Crystal & Case & Method & Remark & Result \\
\hline
elementary step cyclo[CCHCH(O)CHCH]* + O* -> cyclo[CCCH(O)CHCH]* + OH* on the Ru(10-11) surface & - & harmonic transition-state theory on optB88-vdW//rev-vdW-DF2 & the same calculation in rev-vdW-DF2 missed its lab check on barriers; the barrier may be too low, as DFT didn't follow the whole path & log10 k_fwd (s⁻¹ per site, unit coverages) at 200 °C -4.4; log10 k_fwd (s⁻¹ per site, unit coverages) at 300 °C -1.4; log10 k_fwd (s⁻¹ per site, unit coverages) at 400 °C 0.8; log10 of the reverse reaction rate per site in s⁻¹ at unit coverages and 300 °C 6.0 \\
clean Si(100)-p(2×2) with buckled dimers & reaction PCl3 → PCl2* + Cl*, 1.18 nm² cell & r²SCAN+rVV10 & - & newly formed P-Si bond length in the product 2.30 Å; newly formed Cl-Si bond length in the product 2.08 Å \\
a-HfO2 with a surface OH coverage of 6.7 per nm² & bis(cyclopentadienyl)dimethylhafnium adsorbed on a full inhibitor layer of bis(dimethylamino)dimethylsilane (bound by SiMe2(NMe2)2 + H* → SiC4H12N* + C2H7N; 1.7 per nm²), 1.19 nm² cell & transition-state theory on HSE06-D3(BJ)//r²SCAN+rVV10 & not checked against measurements; one patch of a glass that a learned potential made; with estimated vibrations & activation energy for molecular desorption from the Arrhenius equation at 250 °C 0.63 eV; 150 °C rate constant for desorption as the intact molecule, as log10(k/s⁻¹) 10.3; 250 °C rate constant for desorption as the intact molecule, as log10(k/s⁻¹) 11.8; 350 °C rate constant for desorption as the intact molecule, as log10(k/s⁻¹) 12.7 \\
gas-phase dissociative electron attachment e⁻ + 4-ClC6H4NH2 → C6H5ClN (SMILES [NH]c1ccc(Cl)cc1) + H⁻ & parent molecule: 4-chloroaniline & CCSD(T)//ωB97X-D3(BJ) & not checked against measurements & thermodynamic energy threshold E_thr at 0 K 3.14 eV \\